DFT results

Compound, Symmetry, Case, Functional, Remark, Result
SiHMe3 adsorbed on amorphous SiO2 with 4.1 OH per nm², -, "coverage 0.69 per nm², intact", r2SCAN+rVV10, "this method missed its lab check; one small patch, and a learned potential made the glass; the surface is metastable, as it has a lower form", adsorption energy (negative if bound) -0.65 eV
diamond cubic Si, "Fd-3m, cubic", "As-N pair (As_Si–N_i), charge +1, spin 1/2, about C1 symmetry, nucleus: Si with 4 Si at 2.37 to 2.46 Å, 3.3 Å from the atom with the most spin", PBEsol on HSE06 geometries, this charge is never the stable one; the isotropic part lacks core polarization, isotropic ²⁹Si hyperfine coupling a -84.5 MHz; axial ²⁹Si hyperfine coupling b (A∥ = a + 2b) -2.57 MHz
amorphous In-Zn-O with In:Zn = 1:2, -, "O atom (bonded to 2 In and 2 Zn; 2.92 Å from the defect) at interstitial H (charge -1; as H on metal; nearest metals Zn at 1.6 Å, In at 1.9 Å, Zn at 2.7 Å, Zn at 2.8 Å and Zn at 2.8 Å)", HSE06 on r2SCAN geometries, such values missed their lab check; a learned potential made the glass; the structure isn't a minimum in HSE06; usually not the lowest form at this charge, quadrupole coupling C_Q of ¹⁷O 1.96 MHz
pre-reaction complex of the gas-phase protolysis TaF5 + CH3CH(CH3)OH → Ta(CH3CH(CH3)O)F4 + HF, -, singlet, ωB97X-D3(BJ), -, H-F distance (bond that the reaction forms) 2.35 Å; H-F Mayer bond order (bond that the reaction forms) 0.00
monoclinic HfO2, -, Nb-on-Hf substitution (Nb_Hf), DFT-HSE06, -, "distance from the Nb atom to its nearest neighbour, O (charge +1) 1.92 Å; displacement of the Nb atom from the lattice site (charge +1) 0.04 Å; distance from the Nb atom to its nearest neighbour, O (charge 0) 2.00 Å; displacement of the Nb atom from the lattice site (charge 0) 0.04 Å; distance from the Nb atom to its nearest neighbour, O (charge -1) 2.10 Å; displacement of the Nb atom from the lattice site (charge -1) 0.05 Å"
"amorphous multicomponent oxide with In, Ga and Zn cations in a mole ratio of 1:3:2", -, "O atom (bonded to 1 In and 2 Ga; 2.24 Å from the defect) at an O vacancy (charge +2; the missing O was bonded to 1 In and 3 Ga; nearest metals Ga at 2.2 Å, In at 2.3 Å, Ga at 2.5 Å, Ga at 2.6 Å and Ga at 3.0 Å)", DFT-r2SCAN, "not checked against measurements; a learned potential made the glass; without the cell's charged background, about 0.2 eV higher per unit of positive charge; with the core hole its sign may differ", initial-state O 1s binding-energy shift (relative to its element's mean in the defect-free film) 0.56 eV; initial-state O 1s binding-energy shift (relative to the same atom without the defect) 0.34 eV
a-InGaZnO4 (6.9 OH/nm²), -, "tricarbonyl(trimethylenemethane)ruthenium adsorbed, 1.16 nm² cell", optB88-vdW//r2SCAN+rVV10, not checked against measurements; one patch of a glass that a learned potential made; the slab has a lower form, molecular adsorption energy (negative if bound) -0.95 eV
PhEt adsorbed on Mo(321), -, PhEt: ethylbenzene, RPBE//rev-vdW-DF2, the same calculation in rev-vdW-DF2 missed its lab check on binding energies, harmonic free energy of adsorption at 10 Pa (200 °C) 0.48 eV; harmonic free energy of adsorption at 10 Pa (300 °C) 0.78 eV; harmonic free energy of adsorption at 10 Pa (400 °C) 1.06 eV
gas-phase dissociative ionization e⁻ + TaCl4(OSiMe3) → TaCl4 + OSiMe3⁺ (rearranged) + 2 e⁻, -, -, r2SCAN-D4//ωB97X-D3(BJ), not checked against measurements, thermochemical threshold energy at 0 K 11.00 eV
wurtzite AlN, -, (0001) film at -3% biaxial strain, DFT-PBEsol, the same calculation in r2SCAN+rVV10 missed its lab check, optical permittivity perpendicular to c 4.47; optical permittivity along c 4.77
reaction Ir(MeCp)(chd)* + O* → Ir(MeCp)* + cyclo[CH(O)CHCH2CH2CHCH]* on Ir(111), -, "chd: 1,3-cyclohexadiene", RPBE//rev-vdW-DF2, this method puts whole depositions too far uphill, reaction energy (each species adsorbed separately) -1.89 eV
the gas-phase dissociative ionization e⁻ + SnH(NH2) → Sn(NH2) + H⁺ + 2 e⁻, -, -, r2SCAN-D4//ωB97X-D3(BJ), not checked against measurements, thermochemical threshold energy at 0 K 16.25 eV
splitting of cyclo[C(CH2CH3)(O)CHCHCHCH] into an ethylcyclopentadienyl ligand and atomic oxygen (all adsorbed) on the (0001) face of ruthenium, -, -, r2SCAN+rVV10//rev-vdW-DF2, the same calculation in rev-vdW-DF2 missed its lab check, activation barrier from the adsorbed reactant 0.13 eV
niccolite (NiAs), -, -, DFT-r2SCAN, not checked against measurements; the lattice has imaginary phonons at 295 K in one or more functionals, "product ρλ of resistivity and mean free path (constant mean free path, along a) 8.88 ×10⁻¹⁶ Ω m²; product ρλ of resistivity and mean free path (constant mean free path, along c) 7.81 ×10⁻¹⁶ Ω m²; product ρλ of resistivity and mean free path (constant mean free path, averaged over directions) 8.49 ×10⁻¹⁶ Ω m²"
hydroxylated monoclinic ZrO2 (-111) surface with a bridging OH density of 4.5 nm⁻², -, "reaction O-[C3H9Si]* + Ru(EtCp)2 → O-Ru(EtCp)* + [C3H9Si]EtCp (Ru(EtCp)2 = bis(ethylcyclopentadienyl)ruthenium) at a full inhibitor layer of (dimethylamino)trimethylsilane (bound by SiMe3(NMe2) + H* → SiC3H9* + C2H7N; 3.0 per nm²), less one molecule per cell,, 1.33 nm² cell, gas at 10 Pa", transition-state theory on rev-vdW-DF2//r2SCAN+rVV10, "not checked against measurements; from a constrained structure, not a true saddle; the final products' energy is unknown; with estimated vibrations", "log10 of the net rate per site in s⁻¹, ignoring competing reactions (150 °C) -50.8; log10 of the net rate per site in s⁻¹, ignoring competing reactions (250 °C) -41.4; log10 of the net rate per site in s⁻¹, ignoring competing reactions (350 °C) -35.1"
2H-MoSe2 (P63/mmc) substitutionally doped with bromine to 5.0×10²⁰ cm⁻³ (1.56% of the selenium sites), -, "bulk layered crystal, periodic array of neutral dopants, at the undoped r2SCAN+rVV10 lattice, no spin-orbit coupling", LAK on r2SCAN+rVV10 geometries, the same calculation in HSE06 missed its lab check; the sampled k-points may miss some valleys, optical effective mass (undoped host with as many electrons in jellium) 0.667 m_e; unscreened plasma energy (undoped host with as many electrons in jellium) 1.02 eV
gaseous HfCp2(NH2)2, -, name: diamidobis(cyclopentadienyl)hafnium, binary-encounter-Bethe (BEB) theory on Hartree-Fock orbitals with an ωB97M-V threshold, not checked against measurements; Hartree-Fock's electronic state may differ from DFT's, peak total electron-impact ionization cross section 31.1 Å²; electron energy at the peak of the ionization cross section 74 eV
"β-Si3N4(0001) (6.0 NH2/nm², 6.0 NH/nm²)", -, "C atom (in CH5AlN; bonded to 3 H and Al) of the adsorbed product of the step N-AlMe2* + NH3 → N-AlMe(NH2)* + CH4 (earlier: AlMe3 monomer binds at N-H and loses Me as CH4), coverage 0.67 per nm²", HSE06 ΔSCF on r2SCAN+rVV10 geometries, not checked against measurements; the product may have lower forms, core-level C 1s binding-energy shift (relative to C bonded to 3 H and Al in gaseous AlMe3) -2.07 eV
Cu substituting for Al at the Σ11 (113)[1-10] symmetric tilt grain boundary in L12 Al3Sc, -, "substituting on the most compressed Al site, one solute atom per 1.11 nm²", DFT-r2SCAN, not checked against measurements, segregation energy from a substitutional site in bulk Al3Sc (negative if bound) 0.21 eV
an O vacancy holding one H in amorphous In-Ga oxide (In:Ga = 2:1), -, "charge +1, with H bonded to Ga at 1.73 Å, In at 2.06 Å, In at 2.34 Å, and 2.60 Å from the nearest O", DFT-r2SCAN, a learned potential made the glass; this method's wavenumbers just missed their lab check, highest harmonic wavenumber of H 1340 cm-1; Bader charge of H -0.50 e
4H-SiC, -, "carbon divacancy (Vac_C–Vac_C), on the quasi-cubic site of C and the quasi-cubic site of C, net spin 0 μB at charge 0 and 1 μB at charge -1", DFT-r2SCAN, such values missed their lab check, emission width at 0 K (hole capture at charge -1) 0.35 eV
ZrCl4 adsorbate on a bare α-Al2O3(0001) slab, -, "coverage 0.73 per nm², intact", r2SCAN+rVV10, not checked against measurements, adsorption energy (negative if bound) -4.38 eV
gas-phase reaction [Cu(NH2)]2 → 2 Cu(NH2), -, -, ωB97M(2)//PBE0-D3(BJ), not checked against measurements, dissociation enthalpy at 298 K 261.6 kJ/mol
Rh, "Fm-3m, cubic", "substitutional Os on the Rh site at the 1/2⟨110⟩ 60° dislocation, Burgers vector 1/2⟨110⟩, line along ⟨110⟩, glide plane (111), one defect per 8.0 Å of line", RPBE on PBEsol geometries, "the same calculation in r2SCAN missed its lab check in other metals; only the best place tried, as it's hardly bound or is repelled", binding energy to the dislocation (positive if they attract) -0.01 eV